We ran DFT-LDA on MgCdZn2O4 in P4/mmm (2 + 2 superlattice) and found that its E_f is -1.84 eV per atom.
When Cd2SSe in P63mc is calculated with DFT (PBEsol), the E_f is -0.58 eV per atom.
We ran PET-OMAD-S (machine-learned potential) on CdZnSSe in P3m1, no. 156 and found that its E_f is -0.66 eV per atom.
When 2H-AuAlO2 in P63/mmc is calculated with TPSS (remark: doubtful: it includes the strain energy of another functional's geometry), the E_f is -1.94 eV per atom.
We ran PBE+D3(BJ) on an atomically thin sheet of NbS2 (niobium disulphide) and found that its E_f is -1.06 eV per atom.
When MnCrNi2As2 in Pm (2 + 2 superlattice) is calculated with DFT (PBE) (remark: doubtful: it includes the strain energy of another functional's geometry), the E_f is -0.08 eV per atom.
We ran DFT-LDA on Al2SbAs in P-4m2, no. 115 (1 + 1 superlattice) and found that its E_f is -0.32 eV per atom.
When AlAs (aluminium arsenide) is calculated with DFT-LDA, the E_f is -0.50 eV per atom. As measured, it has a formation enthalpy of -27 kcal/mol.